1. MoMg$_4$TeO$_{10}$ (Amm2): MACE-MPA-0 (machine-learned potential) (remark: doubtful: the cell and its end members may not have kept one structure) mixing energy relative to Mg$_2$TeO$_5$ and Mg$_2$MoO$_5$ in the Cmcm structure 9.394 meV per atom